DFT results

| Formula | Space group | Case | Functional | Remark | Defect formation energy [eV] |
|---|---|---|---|---|---|
| SnZnSe2 | Pmmn | neutral H interstitial, 32-atom cell, from the pure elements | HSE06 | doubtful: it includes the strain energy of another functional's geometry | 1.93 |
| tetragonal ordered YIn0.2Al0.8 | P4/mmm | neutral Al vacancy (VAl) (site 1 of 2), 40-atom cell, from the pure elements | HSE06 | doubtful: it includes the strain energy of another functional's geometry | 1.01 |